DFT results

DFT-HSE06 predicts that a N interstitial defect in luzonite Ga3AlAs4 (space group P-43m, No. 215) (an ordered alloy) has a nearest-neighbour distance d_NN of N (neighbour: As), charge +1 of 1.76 Å, a nearest-neighbour distance d_NN of N (neighbour: As), charge 0 of 1.80 Å and a nearest-neighbour distance d_NN of N (neighbour: Al), charge -1 of 1.83 Å.